crystal  symmetry  theory  remark  formation enthalpy [eV per atom]
Hf4TiZn5  #123  r²SCAN  -  -0.2
TiMo2Al2  P4/mbm  TM  doubtful: it includes the strain energy of another functional's geometry  -0.2
Mo3As2P  #155  MS0  -  -0.3
In4TeS3  #6  WC  doubtful: it includes the strain energy of another functional's geometry  -0.4
YBi5Sc2O12  P1  AM05  doubtful: it includes the strain energy of another functional's geometry  -2.0
HfCu4Zn4  I4/mmm  rev-vdW-DF2  doubtful: it includes the strain energy of another functional's geometry  -0.1
LaPb  #141  LDA  doubtful: it includes the strain energy of another functional's geometry  -0.6
Ba3Sr3Sn2Te8  #6  LDA  doubtful: it includes the strain energy of another functional's geometry  -1.4